Computed values

Crystal & Space group & Case & Theory & γ$_{surf}$ [J/m2] \\
\hline
Zn$_{2}$AuGaSe$_{4}$ & I$\bar{4}$2m & (101) face & r²SCAN & 0.32 \\
RbAgCdTe$_{2}$ & Cccm & (041) face & r²SCAN+rVV10 & 0.40 \\